{"compound": "IrRh", "space_group": "No. 123", "method": "PBEsol", "mass per unit volume [g/cm³]": 17.79, "mean nearest-neighbor separation [angstrom]": 2.689, "mean bond length at the Ir site for 12-fold coordination [angstrom]": 2.690, "mean bond length at the Rh site for 12-fold coordination [angstrom]": 2.690}
{"compound": "rock-salt SnAs", "space_group": "Fm-3m", "method": "r2SCAN", "electronic density of states near the Fermi level (within about 0.2 eV) [states/eV per atom]": 0.308, "avg. Fermi velocity v_F [10⁵ m/s]": 15.06, "polarization-averaged intraband plasma energy [eV]": 8.791, "directionally averaged resistivity–mean free path product [10⁻¹⁶ Ω m²]": 9.647}